Calculated properties

crystal & case & functional & remark & result \\
\hline
trigonal La2O3 (0001) deposited on Ni (111) & - & r²SCAN+rVV10 & an idealized interface; this method failed its lab check & inverse interface capacitance with frozen ions -1.8 m²/F; added equivalent oxide thickness with frozen ions -0.6 Å \\
Fd-3m La2Zr2O7(110) on Im-3m W(110) & - & r²SCAN+rVV10 & this method missed its lab check & electronic permittivity of the film along the normal 4.49 \\
AlGaN2 (100) deposited on Ru (10-11) & - & r²SCAN+rVV10 & this method missed its lab check & static permittivity of the film along the normal 8.76 \\
ZnSe/MgS0.875Se0.125 on ZnSe(001) & - & HSE06 with spin–orbit coupling & - & electron barrier from the first layer into the second 0.524 eV; hole barrier from the first layer into the second 1.387 eV; calculated first layer's gap 2.323 eV; calculated second layer's gap 4.234 eV \\
rhombohedral LaAlO3 (01-12) deposited on Cu (100) & - & r²SCAN+rVV10 & this method missed its lab check & electronic permittivity of the film along the normal 4.43 \\
P42/nmc HfO2(001) on R-3m RbLaSe2(11-20) & - & r²SCAN+rVV10 with HSE06 band edges & - & valence offset (film less substrate) -3.22 eV; conduction offset (film less substrate) 0.21 eV \\
Al0.5Ga0.5As/Al0.875Ga0.125As on GaAs(110) & - & HSE06 with spin–orbit coupling & - & electron barrier from the first layer into the second -0.194 eV; hole barrier from the first layer into the second 0.212 eV; calculated first layer's gap 1.943 eV; calculated second layer's gap 1.961 eV \\
tetragonal ZrO2 (001) deposited on MnS (100) & - & r²SCAN+rVV10 & - & work of separation 1.50 J/m²; shortest distance across 2.04 Å; interface dipole 0.45 eV \\
Ru (0001)–Ga-terminated Ti2GaC (0001) interface & - & r²SCAN+rVV10 & this method failed its lab check & work of separation 4.45 J/m²; work of adhesion (at most twice the metal's surface energy) 4.45 J/m²; contact angle 68 degrees \\
YAl0.5Sc0.5O3/Na0.5Ag0.5SbO3 on YAl0.5Sc0.5O3(001) & - & a dielectric-dependent hybrid with spin–orbit coupling & - & hole barrier from the first layer into the second -0.790 eV; calculated first layer's gap 7.105 eV; calculated second layer's gap 1.707 eV \\
Pd2B (010) deposited on Co2Al9 (001) & - & r²SCAN+rVV10 & - & work of separation 3.42 J/m²; shortest distance across 2.00 Å; contact potential 0.13 eV \\
HgCdTe2 (001) [zincblende (100)] grown on tetragonal BaTiO3 (100) & - & r²SCAN+rVV10 with HSE06 band edges & - & valence offset (film less substrate) 2.44 eV; conduction offset (film less substrate) -0.41 eV \\
ScNi on α-Ga2O3(0001) & - & r²SCAN & - & interface energy -5.10 J/m² \\
InSb (110) grown on GdScO3 (001) & - & r²SCAN+rVV10 with HSE06 band edges & 4f levels left out & valence offset (film less substrate) 2.89 eV; conduction offset (film less substrate) -3.30 eV \\
film of GdB2 on 4H-SiC (000-1) & - & r²SCAN with HSE06 band edges & this method failed its lab check; 4f levels left out & electron barrier 2.16 eV; hole barrier 0.97 eV \\
film of YSi (111) on InSb (110) & - & r²SCAN+rVV10 with HSE06 band edges & this method failed a lab check: a barrier's change between two metals on one substrate & electron barrier -0.26 eV; hole barrier 0.34 eV \\
Cu3Au (111)–MgCO3 (10−14) interface & - & r²SCAN+rVV10 & this method failed a lab check: a work of adhesion's change between two substrates & work of separation 0.50 J/m²; work of adhesion (at most twice the metal's surface energy) 0.50 J/m²; contact angle 134 degrees \\
junction between Si0.71875Ge0.28125 and Ge (substrate: Si0.5Ge0.5(001)) & - & HSE06 with spin–orbit coupling & - & electron barrier from the first layer into the second 0.450 eV; hole barrier from the first layer into the second -0.652 eV; calculated first layer's gap 0.883 eV; calculated second layer's gap 0.681 eV \\
crystalline Ti3Zr/a-Al2O3 & - & r²SCAN & a learned potential made the glass; this method failed its lab check & effective work function 3.547 eV \\
junction between In0.5625Al0.4375As and AlAs0.3125Sb0.6875 (substrate: InP(001)) & - & HSE06 with spin–orbit coupling & - & electron barrier from the first layer into the second 0.472 eV; hole barrier from the first layer into the second -0.441 eV; calculated first layer's gap 1.293 eV; calculated second layer's gap 1.324 eV \\
film of TiRu on O-terminated diamond (100) & - & r²SCAN with HSE06 band edges & this method failed its lab check & electron barrier 3.80 eV; hole barrier 1.50 eV \\
As replacing Si at the interface between Si(001) and SiO2, dimer interface model & 1.69 × 10¹⁴ atoms per square centimeter & r²SCAN & includes band bending; an idealized interface; this method failed its lab check & potential step from the dopant (rise of SiO2's bands against Si's) -0.53 eV \\
film of Er3Si5 on ZnS (110) & - & r²SCAN with HSE06 band edges & this method failed a lab check: a barrier's change between two contacts on one III–V crystal; this method failed a lab check: a barrier's change between two nitrides or other such compounds on Si or Ge; 4f levels left out & electron barrier 1.15 eV; hole barrier 2.21 eV \\
V (110)–zinc blende-structured SiC (110) interface & - & r²SCAN+rVV10 & - & spacing 1.77 Å \\